1. Si (space group Fd-3m), interstitial Hf at the perfect 60° dislocation, Burgers vector 1/2⟨110⟩, line along ⟨110⟩, glide plane (111), core structure: glide set, with a 5/7 ring and its core atoms paired along the line, one defect per 15.4 Å of line: HSE06 on r2SCAN geometries (remark: the same calculation in r2SCAN missed its lab check) Eb to the dislocation (q = +1, Eb > 0 attractive) 1.38 eV, Eb to the dislocation (q = 0, Eb > 0 attractive) 1.73 eV